First-principles data

Q: What does r2SCAN meta-GGA give for Ag2MgLa (No. 38)?
A: The C_abs/V of a small sphere in water (400–700 nm) is 27 μm²/μm³ and the C_abs/V of a small sphere in water (700–1350 nm) is 4.9 μm²/μm³.